Computed values

[derived from a search for surface states (r2SCAN+rVV10)] Tl3AsS3 (R3m): share of the crystal's semilocal gap that the face keeps = 100 %
[derived from a search for surface states (r2SCAN)] Ba3Mg6Bi5Sb (P31m): share of the crystal's semilocal gap that the face keeps = 100 %